DFT results

| formula | space group | case | theory | result | experiment |
|---|---|---|---|---|---|
| trigonal VNb3Ta2N6 | P3m1 | +3% uniaxial strain parallel to [1-100] | PBEsol | a-axis length 2.964 Å; length of lattice vector c 16.87 Å; ρ 10.23 g/cm³; average nearest-neighbour interatomic distance 2.183 Å; distance from nitrogen to the closest atom in its first coordination shell 2.115 Å; longest N–X distance (X = first-shell neighbor) 2.242 Å | - |
| hexagonal Al2In2Pt4Eu | P6_3/mmc | - | PBE+U | a-axis length 4.343 Å; length of lattice vector c 22.20 Å | - |
| In2GaAl3As6 | Cm | -1% biaxial strain in the (010) plane | PBE | a-axis length 17.93 Å; cell parameter along the b axis 4.184 Å; length of lattice vector c 8.241 Å; ρ 4.580 g/cm³; average nearest-neighbour interatomic distance 2.496 Å; distance from gallium to the closest atom in its first coordination shell 2.483 Å | - |
| monoclinic Sn3Ge8Si3 | Cm | +2.25% uniaxial strain parallel to [001] | PBE | a-axis length 13.74 Å; cell parameter along the b axis 4.118 Å; length of lattice vector c 12.82 Å; ρ 4.708 g/cm³; average nearest-neighbour interatomic distance 2.503 Å; distance from tin to the closest atom in its first coordination shell 2.596 Å | - |
| defect chalcopyrite CdGa2Se4 | I-4 | -1% biaxial strain in the (001) plane | PBE | a-axis length 5.810 Å; length of lattice vector c 11.10 Å; ρ 5.032 g/cm³; average nearest-neighbour interatomic distance 2.486 Å; distance from cadmium to the closest atom in its first coordination shell 2.678 Å; longest Cd–X distance (X = first-shell neighbor) 2.678 Å | unstrained CdGa2Se4 (I-4): a = 5.742, c = 10.73 Å; unstrained CdGa2Se4 (defect chalcopyrite, I-4): density = 5.32 g/cm³ |
| tetragonal Ni3Pt2CoSi6 | P4mm | biaxial ε_∥ = -1%, (001) plane | PBEsol | a-axis length 3.196 Å; length of lattice vector c 14.38 Å; ρ 8.970 g/cm³; average nearest-neighbour interatomic distance 2.330 Å; distance from silicon to the closest atom in its first coordination shell 2.242 Å; longest Si–X distance (X = first-shell neighbor) 2.792 Å | - |
| monoclinic ReMo2TaS8 | P2/m | at 1.5 gigapascals | r²SCAN+D3(BJ) | a-axis length 5.557 Å; cell parameter along the b axis 3.214 Å; length of lattice vector c 11.94 Å; ρ 6.424 g/cm³; average nearest-neighbour interatomic distance 2.412 Å; distance from sulfur to the closest atom in its first coordination shell 2.398 Å | - |
| beta-MoSi2 | P6222 | - | PBE | a-axis length 4.615 Å; length of lattice vector c 6.610 Å; ρ 6.217 g/cm³; average nearest-neighbour interatomic distance 2.569 Å | a = 4.613 Å (C40), density = 6.29 g/cm³ (C40, hexagonal, X-ray) |